First-principles data

Ga3P2As (P3m1, #156), under biaxial strain of +1.5% in the (0001) plane; PBEsol+D3(BJ); E_strained − E_unstrained 5.386 meV/atom; avg. in-plane stress (+ = tension) 2.715 GPa
SnCu4Ag (F-43m, #216); vdW-DF-cx; formation energy per atom 0.01 eV atom⁻¹
Pb4S3Te (C2/m); PET-OMAD-S (machine-learned potential); volume 27.5 Å³ per atom
Cd4SSe2Te (Cm, #8); Stillinger-Weber (force field); bulk elastic modulus 52 GPa
CuRhAg2 (P4mm, #99), cell parameters taken from Ir2RhCu; MS1; theoretical band gap Eg 0.00 eV
ordered Mg0.5Zn0.5O (P-6m2, #187); HSE12; theoretical band gap Eg 3.45 eV [measured: Mg0.5Zn0.5O (alloy): band gap = 4.5 eV (film)]
Ga2InY3La3Ge3 (C2, #5), under biaxial strain of +1.5% in the (001) plane; HISS; electronic density of states near the Fermi level (within about 0.4 eV) 0.555 states/eV per atom; E_strained − E_unstrained 5.497 meV/atom; avg. in-plane stress (+ = tension) 2.165 GPa
CuAl2AsSe2 (I-4m2); r2SCAN meta-GGA; formation energy per atom -0.70 eV atom⁻¹